BiTeF (#156), +0.8% uniaxial strain along [11-20] by rVV10 → calculated minimum direct band gap 1.054 eV
w-BN (P63mc), -1.5% uniaxial strain along [11-20] by PBEsol → energy difference ΔE with respect to the unstrained lattice 4.073 meV atom⁻¹, uniaxial normal stress (compression negative) -14.53 GPa